Task: estimate the r2SCAN result for As1 Cd1 Ge1 P1 Sn1 in P1.
Answer: electronic DOS in a window of about ±0.4 eV centered on the Fermi energy 0.080 states/eV per atom

Q: What does PBEsol give for Cl6 Fr1 Pt1 in R-3m?
A: The electronic DOS in a window of about ±0.4 eV centered on the Fermi energy is 1.249 states/eV per atom, the modulus of rigidity (Hill average) is 2.71 GPa, the Young's modulus (Voigt–Reuss–Hill average) is 7.58 GPa, the c11 is 16.94 GPa, the c12 is 10.93 GPa and the c13 is 7.46 GPa.

Q: What does SCAN+rVV10 give for ordered Hf₀.₈Zr₀.₂S₁.₈Te₀.₂ in P3m1 (uniaxial strain ∥ [11-20]: +3%, transverse dimensions constant)?
A: The electronic DOS in a window of about ±0.4 eV centered on the Fermi energy is 0.198 states/eV per atom.

Q: What does LDA give for Hf2Zr3TiN6 in P-62m?
A: The electronic DOS in a window of about ±0.4 eV centered on the Fermi energy is 0.294 states/eV per atom.

Q: What does HSEsol give for VRuCoPt in P-1?
A: The electronic DOS in a window of about ±0.4 eV centered on the Fermi energy is 0.381 states/eV per atom.

Q: What does optB86b-vdW give for O8 Ta2 Ti1 V1 in Imm2?
A: The electronic DOS in a window of about ±0.4 eV centered on the Fermi energy is 0.405 states/eV per atom, the spin polarisation near the Fermi level is 73.88 % and the highest spin magnetic moment among all atomic sites is 2.066 μ_B.

Task: estimate the HSE06 result for Y3 Zn1 in P4/mmm.
Answer: electronic DOS in a window of about ±0.4 eV centered on the Fermi energy 0.988 states/eV per atom

Task: estimate the r2SCAN result for ordered Ta₀.₅Nb₀.₅PtPd₄ in C2/m (+3% [100] uniaxial strain).
Answer: electronic DOS in a window of about ±0.4 eV centered on the Fermi energy 0.587 states/eV per atom, E(ε) − E(0) 6.905 meV/atom and uniaxial stress σ (positive in tension) 4.842 GPa

Task: estimate the AM05 result for CoCuZnAl in Cmm2.
Answer: electronic DOS in a window of about ±0.4 eV centered on the Fermi energy 0.495 states/eV per atom, spin polarisation near the Fermi level -0.41 % and highest spin magnetic moment among all atomic sites 0.320 μ_B

Q: What does HSE06 give for Cu3 O5 Sr2 in Cmmm?
A: The electronic DOS in a window of about ±0.4 eV centered on the Fermi energy is 0.211 states/eV per atom.

Task: estimate the rVV10 result for ordered Zr₀.₅Ti₀.₅Se₃ in Pm.
Answer: electronic DOS in a window of about ±0.4 eV centered on the Fermi energy 0.173 states/eV per atom, modulus of rigidity (Hill average) 17.90 GPa, Young's modulus (Voigt–Reuss–Hill average) 45.99 GPa, highest Γ-point phonon frequency of the simulation cell 301.2 1/cm, mixing enthalpy with respect to P21/m ZrSe₃ and P21/m TiSe₃ 10.54 meV/atom and Poisson's ratio (Hill) 0.285

Task: estimate the PBEsol result for ordered Zr₀.₅Ti₁.₅Mo₃Cr in R3m (lattice parameters set to Hf₃ZrMo₆Cr₂ values).
Answer: electronic DOS in a window of about ±0.4 eV centered on the Fermi energy 0.750 states/eV per atom

Task: estimate the LDA result for SrAgF4 in I4/mcm.
Answer: electronic DOS in a window of about ±0.4 eV centered on the Fermi energy 0.449 states/eV per atom

Task: estimate the LDA result for PbSiGe4 in Cc.
Answer: electronic DOS in a window of about ±0.4 eV centered on the Fermi energy 0.076 states/eV per atom

Q: What does mBEEF give for Fe1 In1 Rh2 in R-3m ((0001) in-plane biaxial strain of -1%) (remark: not the ground state)?
A: The electronic DOS in a window of about ±0.4 eV centered on the Fermi energy is 0.629 states/eV per atom and the highest spin magnetic moment among all atomic sites is 3.480 μ_B.

Task: estimate the LDA result for P1 Zr2 in P4/nmm.
Answer: electronic DOS in a window of about ±0.4 eV centered on the Fermi energy 0.600 states/eV per atom

Task: estimate the PBEsol result for C6 Mo3 Si2 Ti1 in P3m1 (-1.5% [0001] uniaxial strain).
Answer: electronic DOS in a window of about ±0.4 eV centered on the Fermi energy 0.433 states/eV per atom, E(ε) − E(0) 2.503 meV/atom and uniaxial stress σ (positive in tension) -4.617 GPa

Task: estimate the HSE06 result for L10 ZnPt.
Answer: electronic DOS in a window of about ±0.4 eV centered on the Fermi energy 0.183 states/eV per atom and highest Γ-point phonon frequency of the simulation cell 195.9 1/cm

Task: estimate the MS1 result for Sc6Bi2SbS3 in C2/m.
Answer: electronic DOS in a window of about ±0.4 eV centered on the Fermi energy 0.459 states/eV per atom and mixing enthalpy with respect to R-3m Sc₂BiS and R-3m Sc₂SbS 1.223 meV/atom

Task: estimate the r2SCAN result for In3 N2 P1 in P3m1 (uniaxial strain ∥ [11-20]: +3%, transverse dimensions constant).
Answer: electronic DOS in a window of about ±0.4 eV centered on the Fermi energy 0.065 states/eV per atom, E(ε) − E(0) 7.787 meV/atom and uniaxial stress σ (positive in tension) 4.425 GPa

Task: estimate the BLYP result for CrMo2Co6Zn3 in Cmmm.
Answer: electronic DOS in a window of about ±0.4 eV centered on the Fermi energy 0.916 states/eV per atom

Q: What does vdW-DF-cx give for Mo3 S8 Te1 in R-3m?
A: The electronic DOS in a window of about ±0.4 eV centered on the Fermi energy is 0.728 states/eV per atom, the spin polarisation near the Fermi level is 5.55 % and the highest spin magnetic moment among all atomic sites is 0.415 μ_B.

Q: What does OFR2 give for Ta2GeP in Pc?
A: The electronic DOS in a window of about ±0.4 eV centered on the Fermi energy is 0.575 states/eV per atom.

Task: estimate the PBEsol result for Hf4Nb4Ni3Pd in I4mm.
Answer: electronic DOS in a window of about ±0.4 eV centered on the Fermi energy 0.818 states/eV per atom and mixing enthalpy with respect to P4/nmm HfNbPd and P4/nmm HfNbNi 9.362 meV/atom

Task: estimate the HSE06 result for B4 Nb3 Ti1 in Cm.
Answer: electronic DOS in a window of about ±0.4 eV centered on the Fermi energy 0.205 states/eV per atom, modulus of rigidity (Hill average) 217.5 GPa, Young's modulus (Voigt–Reuss–Hill average) 515.2 GPa, highest Γ-point phonon frequency of the simulation cell 669.4 1/cm, mixing enthalpy with respect to Cmcm NbB and Cmcm TiB -18.50 meV/atom and Poisson's ratio (Hill) 0.184

Task: estimate the HSE06 result for YTaAs in I4/mmm (remark: doubtful).
Answer: electronic DOS in a window of about ±0.4 eV centered on the Fermi energy 0.451 states/eV per atom

Q: What does PBEsol give for Au1 Cu1 Sb4 in Fdd2?
A: The electronic DOS in a window of about ±0.4 eV centered on the Fermi energy is 0.428 states/eV per atom, the modulus of rigidity (Hill average) is 20.56 GPa, the Young's modulus (Voigt–Reuss–Hill average) is 56.83 GPa, the highest Γ-point phonon frequency of the simulation cell is 189.3 1/cm, the mixing enthalpy with respect to Pnnm CuSb₂ and Pnnm AuSb₂ is -1.658 meV/atom and the Poisson's ratio (Hill) is 0.382.

Task: estimate the r2SCAN+rVV10 result for Mo3 S2 Se6 Ti1 in P3m1 ((0001) in-plane biaxial strain of -3%).
Answer: electronic DOS in a window of about ±0.4 eV centered on the Fermi energy 0.154 states/eV per atom

Q: What does HISS give for zinc-blende InBi?
A: The electronic DOS in a window of about ±0.4 eV centered on the Fermi energy is 0.048 states/eV per atom and the highest Γ-point phonon frequency of the simulation cell is 153.3 1/cm.

Q: What does HSE03 give for ordered Ta₁.₇₅Nb₀.₂₅Mo in I4/mmm?
A: The electronic DOS in a window of about ±0.4 eV centered on the Fermi energy is 0.816 states/eV per atom and the mixing enthalpy with respect to P4/mmm Ta₂Mo and P4/mmm Nb₂Mo is 4.809 meV/atom.

Q: What does PBEsol give for Co2 Ni3 Ru3 in Immm?
A: The electronic DOS in a window of about ±0.4 eV centered on the Fermi energy is 1.403 states/eV per atom, the spin polarisation near the Fermi level is -6.52 %, the modulus of rigidity (Hill average) is 129.7 GPa, the Young's modulus (Voigt–Reuss–Hill average) is 335.1 GPa, the highest Γ-point phonon frequency of the simulation cell is 256.2 1/cm and the highest spin magnetic moment among all atomic sites is 1.154 μ_B.

Task: estimate the vdW-DF3-opt1 result for Ca1 Ge2 Ni1 Ru1 in I-4m2.
Answer: electronic DOS in a window of about ±0.4 eV centered on the Fermi energy 0.441 states/eV per atom